DFT results

When BaIr2Ni (R-3m, #166) is calculated with HSE, the volume is 22.7 Å³/atom. When InAlN2 (R3m, #160) (ε_biax = +0.8% in the (10-10) plane) is calculated with PET-OMat-S (machine-learned potential), the volume is 13.4 Å³/atom. When TiAuGa (F-43m) is calculated with GGA-PBEsol, the volume is 18.1 Å³/atom. When CoMn (Pm-3m, #221) is calculated with r²SCAN, the volume is 11.5 Å³/atom. When InAsO4 (Cmmm) is calculated with PET-OMAD-S (machine-learned potential), the volume is 11.3 Å³/atom. When B3P2Sb (P3m1, #156) (ε_biax = +0.5% in the (0001) plane) is calculated with r²SCAN, the volume is 13.9 Å³/atom. We ran r²SCAN on Ga4N2PAs (I-4, #82) and found that its volume is 15.7 Å³/atom. When CaS2 (Immm) is calculated with LDA, the volume is 21.8 Å³/atom. We ran GGA-PBEsol on Na2LiTlI4 (Cmmm, #65) (ε_biax = -0.5% in the (010) plane) and found that its volume is 32.7 Å³/atom. When ZrS2 (R-3m, #166) (at 1.5 gigapascals) is calculated with PET-OMAD-S+D3(BJ) (machine-learned potential), the volume is 20.3 Å³/atom. When CaGaH5 (P2_1, #4) is calculated with GGA-PBEsol, the volume is 10.1 Å³/atom. When SrZn2P4 (I4/mmm) is calculated with GGA-PBEsol, the volume is 20.3 Å³/atom.